Calculated properties

According to DFT (r2SCAN), AlCr2 (I4/mmm) has an electric field gradient Vzz at Cr of -0.72 ×10²¹ V/m², a quadrupole asymmetry parameter for chromium of 0.00, a Cr quadrupolar coupling constant CQ (absolute value) of 2.63 MHz, a highest zero-field quadrupole resonance frequency of the Cr nuclei of 1.31 MHz, an electric field gradient Vzz at Al of -0.44 ×10²¹ V/m² and a quadrupole asymmetry parameter for aluminum of 0.00. According to DFT (r2SCAN), Pd3Pt3Ga2 (Pmmm) has an electric field gradient Vzz at Ga of 0.53 ×10²¹ V/m², a quadrupole asymmetry parameter for gallium of 0.68, a Ga quadrupolar coupling constant CQ (absolute value) of 2.20 MHz and a highest zero-field quadrupole resonance frequency of the Ga nuclei of 1.18 MHz. According to DFT (r2SCAN), Zr6CoRh5 (Immm) has an electric field gradient Vzz at Co of 0.16 ×10²¹ V/m², a quadrupole asymmetry parameter for cobalt of 0.96, a Co quadrupolar coupling constant CQ (absolute value) of 1.60 MHz and a highest zero-field quadrupole resonance frequency of the Co nuclei of 0.310 MHz. At the DFT (r2SCAN) level, La2MoO10Se2 (P-1) shows an electric field gradient Vzz at Mo of 5.59 ×10²¹ V/m², a quadrupole asymmetry parameter for molybdenum of 0.70, a Mo quadrupolar coupling constant CQ (absolute value) of 2.97 MHz and a highest zero-field quadrupole resonance frequency of the Mo nuclei of 0.827 MHz. At the DFT (r2SCAN) level, GdTlP4O12 (C2/c) shows an electric field gradient Vzz at Tl of -5.18 ×10²¹ V/m², a quadrupole asymmetry parameter for thallium of 0.31, an electric field gradient Vzz at Gd of -3.61 ×10²¹ V/m², a quadrupole asymmetry parameter for gadolinium of 0.50, a Gd quadrupolar coupling constant CQ (absolute value) of 111 MHz and a highest zero-field quadrupole resonance frequency of the Gd nuclei of 57.6 MHz. At the DFT (r2SCAN) level, InMgBaGe2 (I-4m2) shows an electric field gradient Vzz at Ba of 5.30 ×10²¹ V/m², a quadrupole asymmetry parameter for barium of 0.00, a Ba quadrupolar coupling constant CQ (absolute value) of 30.2 MHz, a highest zero-field quadrupole resonance frequency of the Ba nuclei of 15.1 MHz, an electric field gradient Vzz at Mg of -0.27 ×10²¹ V/m² and a quadrupole asymmetry parameter for magnesium of 0.00. At the r²SCAN+rVV10 level, P4O7Se (P-1) shows an electric field gradient Vzz at Se of 47.4 ×10²¹ V/m² and a quadrupole asymmetry parameter for selenium of 0.09. According to r²SCAN+U, Zn2NiWO6 (P21/c) has an electric field gradient Vzz at Zn of -4.48 ×10²¹ V/m², a quadrupole asymmetry parameter for zinc of 0.36, a Zn quadrupolar coupling constant CQ (absolute value) of 13.2 MHz, a highest zero-field quadrupole resonance frequency of the Zn nuclei of 3.87 MHz, an electric field gradient Vzz at Ni of -4.82 ×10²¹ V/m² and a quadrupole asymmetry parameter for nickel of 0.14.